Simulation summary

When Pd on Zr's site in monoclinic ZrO2 in P21/c (net spin 0 μB at charge 0 and 1 μB at charge -1) is calculated with HSE06, the mass-weighted atomic displacement between the relaxed 0 and -1 charge states is 1.97 amu^½ Å and the peak atomic displacement for the 0/-1 charge-state pair is 0.24 Å.